Computed values

zinc telluride (space group #216), fluorine interstitial defect | hybrid DFT (HSE06) | minimum F–Zn interatomic distance in charge state +1: 2.01 Å